DFT results

With PBE+D3(BJ), we obtain for an ultrathin sheet of WPBr (No. 160) (1 layer) an effective mass of electrons of 1.40 m_e. Calculations on an ultrathin sheet of SnPS3 (No. 148) (2 layers) with rev-vdW-DF2 yield an effective mass of electrons of 0.73 m_e. With DFT (r2SCAN), we obtain for NaLiH2 (P4/mmm) (remark: doubtful) an effective mass of electrons of 0.47 m_e. Calculations on LaScO3 (C2/m) with DFT (r2SCAN) yield an effective mass of electrons of 1.47 m_e.